[non-spin-polarized r2SCAN+rVV10//rev-vdW-DF2] surface reaction CH3CH2CH2C_ads → CH3CH2CHC_ads + H_ads on single-crystal Rh(100) (remark: the same calculation in rev-vdW-DF2 missed its lab check; these minima needn't be the lowest): E_a,fwd (from the adjacent pre-TS minimum) = 0.518 eV, reverse barrier from the local minimum just after the transition state = 0.632 eV